Q: What does r2SCAN+rVV10 give for antiperovskite Eu3PbO?
A: The enthalpy of formation is -1.75 eV atom⁻¹.

Task: estimate the r2SCAN+U result for Na3Fe5O9 (C2/c).
Answer: enthalpy of formation -1.76 eV atom⁻¹

Task: estimate the r2SCAN result for Cu2SiS3 (Cmc21).
Answer: enthalpy of formation -0.55 eV atom⁻¹

Q: What does r2SCAN+rVV10 give for NiBi2 (Pbcm)?
A: The enthalpy of formation is 0.04 eV atom⁻¹.

Q: What does r2SCAN give for ordered Mg0.5Zn0.5MnGe (P4mm)?
A: The enthalpy of formation is -0.17 eV atom⁻¹.

Task: estimate the r2SCAN result for beta-SbO2 (C2/c) (no spin).
Answer: enthalpy of formation -1.50 eV atom⁻¹
Experimentally, Sb2O4 (orthorhombic, Pna21) has a formation enthalpy of -214 kcal/mol (298 K).

Task: estimate the r2SCAN+U+rVV10 result for Rb2CrCl4 (Cmce).
Answer: enthalpy of formation -1.91 eV atom⁻¹

Q: What does r2SCAN+U give for La2CoVO6 (P21/c)?
A: The enthalpy of formation is -3.00 eV atom⁻¹.

Task: estimate the r2SCAN+U result for Ba3Ni2O4(PO4)2 (C2/m).
Answer: enthalpy of formation -2.43 eV atom⁻¹

Q: What does r2SCAN give for sanguite (KCuCl3)?
A: The enthalpy of formation is -1.37 eV atom⁻¹.
When it is measured, the formation enthalpy is -667 kJ/mol (single crystal, 298.15 K).

Q: What does r2SCAN give for NiMn2Cr2O8 (C2/m)?
A: The enthalpy of formation is -1.97 eV atom⁻¹.

Q: What does PBE give for Hf2Ga3 (Fdd2)?
A: The enthalpy of formation is -0.49 eV atom⁻¹.

Task: estimate the r2SCAN result for Ir2CuBe3 (P-3m1) (no spin).
Answer: enthalpy of formation -0.50 eV atom⁻¹

Q: What does r2SCAN give for NaPbO(BO3) (Pnma)?
A: The enthalpy of formation is -1.79 eV atom⁻¹.

Q: What does r2SCAN give for BeTaN2 (P63mc)?
A: The enthalpy of formation is -1.11 eV atom⁻¹.

Q: What does r2SCAN+rVV10 give for Sc2OCl (P-3m1)?
A: The enthalpy of formation is -2.46 eV atom⁻¹.

Q: What does r2SCAN give for RbTl4F5 (I4/m)?
A: The enthalpy of formation is -2.03 eV atom⁻¹.

Q: What does r2SCAN+rVV10 give for LiTaAs2 (I-42d)?
A: The enthalpy of formation is -0.20 eV atom⁻¹.

Q: What does PBE give for Gd2MnO5 (C2/m)?
A: The enthalpy of formation is -2.86 eV atom⁻¹.

Task: estimate the r2SCAN result for K4GaCr2F12 (I41md).
Answer: enthalpy of formation -3.04 eV atom⁻¹

Task: estimate the r2SCAN result for GdAu3 (Pm-3m).
Answer: enthalpy of formation -0.53 eV atom⁻¹

Q: What does r2SCAN give for Mn3O2(PO4)2 (P-1)?
A: The enthalpy of formation is -2.17 eV atom⁻¹.

Q: What does r2SCAN+U give for Cs3NiO2(O2) (P21/m)?
A: The enthalpy of formation is -1.16 eV atom⁻¹.

Q: What does r2SCAN give for LiV2Se4 (C2/m)?
A: The enthalpy of formation is -1.05 eV atom⁻¹.